Simulation summary

formula; space group; case; functional; remark; result
NbTaSi; P3m1; -; MACE-MPA-0 (machine-learned potential); -; "Hill shear modulus 26.71 GPa; aggregate Young's modulus Y (VRH) 75.61 GPa; C11 170.9 GPa; C12 110.8 GPa; C13 156.3 GPa; C33 259.8 GPa"
CdMgS2; P-4m2; +3% (001) biaxial strain; PBEsol; -; volume 23.8 Å³ per atom
KO3Cl phase II; R3m; -; PBEsol; -; mh* (harmonic average over directions) 2.660 mₑ
D022 VAl3; I4/mmm; -; LAK; doubtful; density of electronic states g(E) within roughly 0.2 eV on either side of the Fermi level 0.148 states/eV per atom